Calculated properties

CCSD(T)//ωB97X-D3(BJ) run on the gas-phase ion-pair formation e⁻ + SiHF2Cl → SiF2Cl⁺ + H⁻ + e⁻ (remark: not checked against measurements) finished: 0 K thermochemical limit for the reaction = 11.97 eV
r²SCAN-D4//ωB97X-D3(BJ) run on gas-phase dissociative ionization e⁻ + AlMe2(OSiMe3) → AlMe2⁺ + OSiMe3 + 2 e⁻ (remark: not checked against measurements) finished: 0 K thermochemical limit for the reaction = 11.86 eV
r²SCAN-D4//ωB97X-D3(BJ) run on gas-phase dissociative ionization e⁻ + SnMe3Ph → SnMe3 + Ph⁺ + 2 e⁻ (remark: not checked against measurements) finished: 0 K thermochemical limit for the reaction = 11.34 eV
r²SCAN-D4//ωB97X-D3(BJ) run on gas-phase electron–SiH2F collision process yielding the SiH2⁺ fragment ion, a neutral F atom and 2 free electrons (remark: not checked against measurements) finished: 0 K thermochemical limit for the reaction = 14.54 eV
ωB97M-V//ωB97X-D3(BJ) run on gas-phase dissociative electron attachment e⁻ + ZrCp2Me2 → ZrCp2Me + CH3⁻ (remark: not checked against measurements) finished: 0 K thermochemical limit for the reaction = 2.58 eV
CCSD(T)//ωB97X-D3(BJ) run on the gas-phase dissociative ionization e⁻ + SiF2Br2 → SiFBr2⁺ + F + 2 e⁻ (remark: not checked against measurements) finished: 0 K thermochemical limit for the reaction = 14.57 eV
CCSD(T)//ωB97X-D3(BJ) run on gas-phase ion-pair formation e⁻ + SnEtCl → SnCl⁻ + C2H5⁺ + e⁻ (remark: not checked against measurements) finished: 0 K thermochemical limit for the reaction = 8.92 eV
ωB97M-V//ωB97X-D3(BJ) run on gas-phase dissociative ionization e⁻ + RuMe(CO) → Ru(CO) + CH3⁺ + 2 e⁻ (remark: not checked against measurements) finished: 0 K thermochemical limit for the reaction = 12.02 eV
CCSD(T)//ωB97X-D3(BJ) run on gas-phase dissociative ionization e⁻ + ZrCl2(NMe2) → ZrCl2⁺ + NMe2 + 2 e⁻ (remark: not checked against measurements) finished: 0 K thermochemical limit for the reaction = 11.52 eV
PBE0-D3(BJ)//ωB97X-D3(BJ) run on neutral loss of NH3 on electron ionization of gaseous SnF4(NH3) (products: SnF4⁺ + NH3 + 2 e⁻) (remark: not checked against measurements) finished: 0 K thermochemical limit for the reaction = 15.02 eV
CCSD(T)//ωB97X-D3(BJ) run on the gas-phase dissociative electron attachment e⁻ + Zn(vinyl)2 → Zn(vinyl) + C2H3⁻ (remark: not checked against measurements) finished: 0 K thermochemical limit for the reaction = 2.96 eV
r²SCAN-D4//ωB97X-D3(BJ) run on gas-phase dissociative electron attachment e⁻ + InMeBr → InMe + Br⁻ (remark: not checked against measurements) finished: 0 K thermochemical limit for the reaction = -0.81 eV
CCSD(T)//ωB97X-D3(BJ) run on gas-phase ion-pair production with cation rearrangement (e⁻ + H3PO3 → HOPHO2⁺ + H⁻ + e⁻), parent molecule: phosphonic acid (remark: not checked against measurements) finished: 0 K thermochemical limit for the reaction = 11.31 eV
PBE0-D3(BJ)//ωB97X-D3(BJ) run on dissociative attachment process e + LaHCl2 → H⁻ + LaCl2 in the gas phase (remark: not checked against measurements) finished: 0 K thermochemical limit for the reaction = 2.19 eV
ωB97M-V//ωB97X-D3(BJ) run on electron-attachment-induced SH loss from gas-phase SiCl(SH) giving SiCl⁻ (remark: not checked against measurements) finished: 0 K thermochemical limit for the reaction = 2.60 eV
PBE0-D3(BJ)//ωB97X-D3(BJ) run on gas-phase dissociative electron attachment e⁻ + Zr(NMe2) → Zr + NMe2⁻ (remark: not checked against measurements; a ground state's spin is unsure; an atom's spin-orbit lowering may be too small) finished: 0 K thermochemical limit for the reaction = 3.11 eV
CCSD(T)//ωB97X-D3(BJ) run on the gas-phase dissociative electron attachment e⁻ + ScHEt2 → ScHEt⁻ + C2H5 (remark: not checked against measurements) finished: 0 K thermochemical limit for the reaction = 2.21 eV
PBE0-D3(BJ)//ωB97X-D3(BJ) run on gas-phase ion-pair formation e⁻ + 4-CF3C6H4NH2 → C7H6F2N⁺ (SMILES Nc1ccc([C](F)F)cc1) + F⁻ + e⁻, parent molecule: 4-(trifluoromethyl)aniline (remark: not checked against measurements) finished: 0 K thermochemical limit for the reaction = 7.68 eV
B2GP-PLYP-D3(BJ)//ωB97X-D3(BJ) run on gas-phase dissociative electron attachment e⁻ + PtMe3 → PtMe2⁻ + CH3 (remark: not checked against measurements) finished: 0 K thermochemical limit for the reaction = 0.42 eV
B2GP-PLYP-D3(BJ)//ωB97X-D3(BJ) run on gas-phase ion-pair formation e⁻ + Zr(NEtMe)4 → Zr(NEtMe)3⁺ (rearranged) + NEtMe⁻ + e⁻ (remark: not checked against measurements) finished: 0 K thermochemical limit for the reaction = 7.99 eV
B2GP-PLYP-D3(BJ)//ωB97X-D3(BJ) run on dissociative attachment process e + RhOI2 → I⁻ + RhOI in the gas phase (remark: not checked against measurements) finished: 0 K thermochemical limit for the reaction = -0.75 eV
PBE0-D3(BJ)//ωB97X-D3(BJ) run on the gas-phase dissociative ionization e⁻ + WO2(OMe) → WO2 + OCH3⁺ (rearranged) + 2 e⁻ (remark: not checked against measurements) finished: 0 K thermochemical limit for the reaction = 12.17 eV
ωB97M-V//ωB97X-D3(BJ) run on CO⁺ + NbF5 + 2e⁻ fragmentation channel of gas-phase NbF5(CO) under electron impact (remark: not checked against measurements) finished: 0 K thermochemical limit for the reaction = 14.53 eV
PBE0-D3(BJ)//ωB97X-D3(BJ) run on gas-phase ion-pair formation e⁻ + IrCp(NCMe) → Ir(NCMe)⁺ + Cp⁻ + e⁻, NCMe: acetonitrile (remark: not checked against measurements) finished: 0 K thermochemical limit for the reaction = 8.66 eV